DFT results

1. FrLiHgS<sub>2</sub> (space group I-4m2, no. 119): hybrid DFT (HSE06) computed widest gap near the Fermi level 2.068 eV, computed gap between filled and empty levels 2.068 eV
2. AgTe<sub>3</sub>I (space group Pmna, no. 53), bismuth on the tellurium site (3-fold site), 1 in 24: hybrid DFT (HSE06) computed widest gap near the Fermi level 1.222 eV, computed gap between filled and empty levels 0.000 eV
3. ilmenite NiTiO<sub>3</sub> (space group R-3, no. 148), iridium on the nickel site, 1 in 8: hybrid DFT (HSE06) computed widest gap near the Fermi level 2.319 eV, computed gap between filled and empty levels 0.000 eV, net spin moment of the cell 13 μB, largest spin moment on one atom 1.715 μB
4. In2GaP2As (space group Cm), neutral In vacancy (site 1 of 4), 36-atom cell: hybrid DFT (HSE06) (remark: doubtful: the moment doesn't fit the electron count, so bands are partly filled on this k-mesh) computed widest gap near the Fermi level 0.541 eV, computed gap between filled and empty levels 0.000 eV, net spin moment of the cell 1.75 μB, largest spin moment on one atom 0.458 μB